Crystal	Space group	Method	Result
Fe₂CuI₆Br₂	P1̄	r2SCAN+U+rVV10	electrons per atom (filled shells, Br 4p) 5.4; band centre from the valence band top (filled shells, Br 4p) -1.64 eV
Pd₅Mg₂As₂	P4/mmm	DFT-r2SCAN	electrons per atom (filled shells, Pd 4d) 9.4; band centre from the Fermi level (filled shells, Pd 4d) -3.24 eV; electrons per atom (filled shells, As 4s) 1.6; band centre from the Fermi level (filled shells, As 4s) -12.30 eV; electrons per atom (filled shells, As 4p) 3.7; band centre from the Fermi level (filled shells, As 4p) -4.77 eV
Cu₂Y₂La	P4/mbm	DFT-r2SCAN	electrons per atom (filled shells, La 5d) 2.7; band centre from the Fermi level (filled shells, La 5d) -1.25 eV; electrons per atom (filled shells, La 4f) 0.1; band centre from the Fermi level (filled shells, La 4f) -0.89 eV; electrons per atom (filled shells, Y 4d) 2.0; band centre from the Fermi level (filled shells, Y 4d) -1.60 eV
Ga₂Co₃Ti	P3̄m1	DFT-r2SCAN	electrons per atom (filled shells, Ti 3d) 2.9; band centre from the Fermi level (filled shells, Ti 3d) -2.56 eV; electrons per atom (filled shells, Co 3d) 7.9; band centre from the Fermi level (filled shells, Co 3d) -2.19 eV; electrons per atom (filled shells, Ga 4s) 1.1; band centre from the Fermi level (filled shells, Ga 4s) -7.73 eV
Cr₂MgCuBa₂F₁₄	C2/c	r2SCAN+U	electrons per atom (filled shells, Ba 5p) 6.0; band centre from the valence band top (filled shells, Ba 5p) -10.28 eV; electrons per atom (filled shells, Cu 3d) 9.1; band centre from the valence band top (filled shells, Cu 3d) -3.38 eV; electrons per atom (filled shells, Cr 3d) 3.9; band centre from the valence band top (filled shells, Cr 3d) -2.05 eV
Al₂NiTi₃O	Fd3̄m	DFT-r2SCAN	electrons per atom (filled shells, Ti 3d) 2.9; band centre from the Fermi level (filled shells, Ti 3d) -1.83 eV; electrons per atom (filled shells, Ni 3d) 8.9; band centre from the Fermi level (filled shells, Ni 3d) -2.39 eV; electrons per atom (filled shells, Al 3p) 2.6; band centre from the Fermi level (filled shells, Al 3p) -3.18 eV
NaCs₂GeSb₂	Ibam	r2SCAN+rVV10	electrons per atom (filled shells, Cs 5p) 6.0; band centre from the Fermi level (filled shells, Cs 5p) -10.18 eV; electrons per atom (filled shells, Ge 4s) 1.7; band centre from the Fermi level (filled shells, Ge 4s) -8.24 eV; electrons per atom (filled shells, Ge 4p) 2.5; electrons per atom (filled shells, Sb 5s) 1.7
CaRh2Ga5	Immm	DFT-r2SCAN	electrons per atom (filled shells, Rh 4d) 8.4; band centre from the Fermi level (filled shells, Rh 4d) -2.80 eV; electrons per atom (filled shells, Ga 4s) 1.1; band centre from the Fermi level (filled shells, Ga 4s) -6.53 eV; electrons per atom (filled shells, Ga 4p) 2.1; band centre from the Fermi level (filled shells, Ga 4p) -3.57 eV
TcSnF₆	R3̄	DFT-r2SCAN	electrons per atom (filled shells, Sn 5s) 1.9; band centre from the valence band top (filled shells, Sn 5s) -3.27 eV; electrons per atom (filled shells, Sn 5p) 0.6; band centre from the valence band top (filled shells, Sn 5p) -5.31 eV; electrons per atom (filled shells, Tc 4d) 4.5; band centre from the valence band top (filled shells, Tc 4d) -3.43 eV
PuBiRb₂S₄	P2/m	r2SCAN+rVV10	electrons per atom (filled shells, Rb 4p) 6.0; band centre from the valence band top (filled shells, Rb 4p) -11.41 eV; electrons per atom (filled shells, Bi 6s) 2.0; band centre from the valence band top (filled shells, Bi 6s) -10.43 eV; electrons per atom (filled shells, Bi 6p) 2.1; electrons per atom (filled shells, Pu 6d) 2.0
VTi₃C₂As₂	P3m1	DFT-r2SCAN	electrons per atom (filled shells, As 4s) 1.6; band centre from the Fermi level (filled shells, As 4s) -11.37 eV; electrons per atom (filled shells, As 4p) 3.7; band centre from the Fermi level (filled shells, As 4p) -3.54 eV
SbBO3	C2/c	r2SCAN+rVV10	electrons per atom (filled shells, Sb 5s) 1.6; band centre from the valence band top (filled shells, Sb 5s) -5.85 eV; electrons per atom (filled shells, Sb 5p) 1.5; band centre from the valence band top (filled shells, Sb 5p) -3.74 eV; electrons per atom (filled shells, B 2p) 1.0; band centre from the valence band top (filled shells, B 2p) -5.02 eV
Sn₂EuI₆	R3̄m	r2SCAN+rVV10	electrons per atom (filled shells, Eu 5d) 1.3; electrons per atom (filled shells, Eu 4f) 7.0; band centre from the valence band top (filled shells, Eu 4f) -0.14 eV; electrons per atom (filled shells, Sn 5s) 2.0; band centre from the valence band top (filled shells, Sn 5s) -7.07 eV; electrons per atom (filled shells, Sn 5p) 1.7
Ga₉TiSc₂	P4/mmm	DFT-r2SCAN	electrons per atom (filled shells, Sc 3d) 2.1; band centre from the Fermi level (filled shells, Sc 3d) -2.37 eV; electrons per atom (filled shells, Ti 3d) 3.0; band centre from the Fermi level (filled shells, Ti 3d) -2.08 eV; electrons per atom (filled shells, Ga 4s) 1.1; band centre from the Fermi level (filled shells, Ga 4s) -6.62 eV
Tl2Cu2ThTe4	C2/m	r2SCAN+rVV10	electrons per atom (filled shells, Th 5f) 0.6; band centre from the valence band top (filled shells, Th 5f) -1.55 eV; electrons per atom (filled shells, Te 5s) 1.7; band centre from the valence band top (filled shells, Te 5s) -11.18 eV; electrons per atom (filled shells, Te 5p) 4.5; band centre from the valence band top (filled shells, Te 5p) -2.71 eV
SnAg₄Se₄	Cmcm	r2SCAN+rVV10	electrons per atom (filled shells, Ag 4d) 9.8; band centre from the Fermi level (filled shells, Ag 4d) -3.79 eV; electrons per atom (filled shells, Sn 5s) 1.3; band centre from the Fermi level (filled shells, Sn 5s) -8.46 eV; electrons per atom (filled shells, Sn 5p) 2.0; electrons per atom (filled shells, Se 4p) 4.7
C₈H₁₄ClNO	P2₁	r2SCAN+rVV10	electrons per atom (filled shells, N 2p) 3.9; band centre from the valence band top (filled shells, N 2p) -7.74 eV; electrons per atom (filled shells, Cl 3p) 5.7; band centre from the valence band top (filled shells, Cl 3p) -1.45 eV
Y₆C₂NTe₃	C2/m	DFT-r2SCAN	electrons per atom (filled shells, Y 4d) 1.8; band centre from the Fermi level (filled shells, Y 4d) -3.07 eV; electrons per atom (filled shells, C 2p) 3.4; band centre from the Fermi level (filled shells, C 2p) -2.06 eV; electrons per atom (filled shells, N 2p) 4.2; band centre from the Fermi level (filled shells, N 2p) -3.33 eV
Mg6Au5Ge	Cmmm	DFT-r2SCAN	electrons per atom (filled shells, Au 5d) 9.8; band centre from the Fermi level (filled shells, Au 5d) -5.10 eV; electrons per atom (filled shells, Ge 4s) 1.8; band centre from the Fermi level (filled shells, Ge 4s) -8.53 eV; electrons per atom (filled shells, Ge 4p) 3.9; band centre from the Fermi level (filled shells, Ge 4p) -3.06 eV
GaCo₂ScY	Imm2	DFT-r2SCAN	electrons per atom (filled shells, Y 4d) 2.3; band centre from the Fermi level (filled shells, Y 4d) -2.24 eV; electrons per atom (filled shells, Sc 3d) 1.8; band centre from the Fermi level (filled shells, Sc 3d) -1.74 eV; electrons per atom (filled shells, Co 3d) 7.9; band centre from the Fermi level (filled shells, Co 3d) -1.88 eV
Zn₈PdZr₃	R3m	DFT-r2SCAN	electrons per atom (filled shells, Zr 4d) 3.6; band centre from the Fermi level (filled shells, Zr 4d) -1.84 eV; electrons per atom (filled shells, Pd 4d) 9.4; band centre from the Fermi level (filled shells, Pd 4d) -3.35 eV; electrons per atom (filled shells, Zn 3d) 9.9; band centre from the Fermi level (filled shells, Zn 3d) -7.63 eV
La10Sn4N3	I4/mmm	DFT-r2SCAN	electrons per atom (filled shells, Sn 5p) 3.0; band centre from the Fermi level (filled shells, Sn 5p) -1.81 eV; electrons per atom (filled shells, N 2p) 3.9; band centre from the Fermi level (filled shells, N 2p) -3.28 eV
OsHg₂Na₂O₆	C2/m	DFT-r2SCAN	electrons per atom (filled shells, Hg 5d) 9.6; band centre from the valence band top (filled shells, Hg 5d) -7.33 eV; electrons per atom (filled shells, Os 5d) 5.1; band centre from the valence band top (filled shells, Os 5d) -5.00 eV; electrons per atom (filled shells, O 2p) 4.9; band centre from the valence band top (filled shells, O 2p) -3.60 eV
Rh7In3	C2/m	DFT-r2SCAN	electrons per atom (filled shells, Rh 4d) 8.3; band centre from the Fermi level (filled shells, Rh 4d) -2.27 eV; electrons per atom (filled shells, In 5s) 1.0; band centre from the Fermi level (filled shells, In 5s) -6.57 eV; electrons per atom (filled shells, In 5p) 2.0; band centre from the Fermi level (filled shells, In 5p) -3.68 eV